* CsKNaLuF6 in I-4: SG4 (remark: doubtful: the cell and its end members may not have kept one structure) mixing energy relative to K2NaLuF6 and Cs2NaLuF6 in the I4/m structure 7.750 meV per atom